At the PBEsol level, the (110) facet of Co4PtNi in Pmm2 (8.2 Å film) shows a density of electronic states g(E) within roughly 0.2 eV on either side of the Fermi level of 1.091 states/eV per atom, a spin polarisation in the vicinity of the Fermi level of -70.47 % and a largest atomic spin magnetic moment of 1.844 μB. According to PBEsol, the (001) facet of Pt5NiCu6 in Immm (5.7 Å film) (remark: doubtful) has a density of electronic states g(E) within roughly 0.2 eV on either side of the Fermi level of 1.033 states/eV per atom. At the r²SCAN level, the (110) surface of Sr4Mg3 in I4/mmm (8.6 Å film) shows a density of electronic states g(E) within roughly 0.2 eV on either side of the Fermi level of 0.895 states/eV per atom. According to r2SCAN+rVV10, a slab cut parallel to the (001) plane of Ta3GeSi5 (about 13 Å thick ({0001} on the underlying hexagonal axes), with Pt for the outermost Si) has a density of electronic states g(E) within roughly 0.2 eV on either side of the Fermi level of 0.511 states/eV per atom. At the r2SCAN+rVV10 level, the (110) facet of Sc5PdNi4 in P4/mmm (4.5 Å film) shows a density of electronic states g(E) within roughly 0.2 eV on either side of the Fermi level of 0.759 states/eV per atom. At the LDA (VWN) level, the (001) facet of MnSi2 in I4/mmm (3.7 Å film) shows a density of electronic states g(E) within roughly 0.2 eV on either side of the Fermi level of 1.060 states/eV per atom, a spin polarisation in the vicinity of the Fermi level of -5.54 % and a largest atomic spin magnetic moment of 2.145 μB. According to r²SCAN, SrLaAg2Ge2 in P-3m1 has a density of electronic states g(E) within roughly 0.2 eV on either side of the Fermi level of 0.575 states/eV per atom. According to r2SCAN-L, Zr2Zn2GaAl in P-6m2 has a density of electronic states g(E) within roughly 0.2 eV on either side of the Fermi level of 0.373 states/eV per atom.